clean TiN(100) slab, etch step CH3Cl(g) → CH3 (on 1 Ti) + Cl (on 1 Ti) (CH3Cl breaking its C-Cl bond), 1.16 nm² cell
functional: r2SCAN+rVV10
remark: its electronic state is in doubt
Cl-C distance at the transition state (a bond that the reaction breaks): 2.17 Å
lower bound on the transition state's imaginary frequency: 430 cm-1